1. hexagonal GeTe (P6₃mc, no. 186): LDA relative energy (rocksalt phase = 0) 191.8 meV/atom